Calculated properties

Task: estimate the DFT-HSE06 result for trigonal Nb$_2$CdO$_6$ in P-3.
Answer: magnetic moment per atom 0.00 Bohr magnetons per atom

Task: estimate the r²SCAN+D4 result for monoclinic MoO$_3$·H$_2$O in C2.
Answer: E$_{form}$ -1.64 eV/atom
Measurements on H2MoO4 (white, P-1) find a formation enthalpy of -1.549 eV/atom (298 K).

Q: What does DFT-r2SCAN give for tetragonal Y$_2$ON in I4$_1$/amd?
A: The average volume per atom is 14.2 Å³/atom.

Q: What does r²SCAN, averaged at 300 K give for monoclinic WSnO$_4$ in C2/c?
A: The average hole effective mass is 1.13 m_e.

Task: estimate the DFT-r2SCAN result for Rb3TlPb4O6 in R3.
Answer: average volume per atom 23.9 Å³/atom

Task: estimate the DFT-HSE06 result for rhombohedral IrBr$_3$ in R-3.
Answer: calculated energy band gap 2.86 eV

Q: What does DFT-r2SCAN give for CaVO2F3 in Cc?
A: The D$_{calc}$ is 3.10 g/cm^3, the energy above the convex hull of competing phases is 23 meV atom⁻¹ and the energy of cohesion is 5.47 eV/atom.

Task: estimate the DFT-r2SCAN result for hexagonal NbTiB$_4$ in P6/mmm.
Answer: electrical resistivity due to phonon scattering at 300 K in the direction of highest conductivity, calculated with r²SCAN 5.79 μΩ-cm, ρ$_{max}$/ρ$_{min}$ over crystal directions in r2SCAN 1.06, ρ$_{ph}$(77 K) from Ziman's formula with r2SCAN 0.28 μΩ-cm, relative temperature coefficient of the electron-phonon resistivity, d(ln ρ)/dT, at 300 K 0.504 % per K, Drude momentum relaxation time at T = 300 K calculated with r²SCAN 18.0 fs and intraband plasma energy at the r2SCAN level 6.79 eV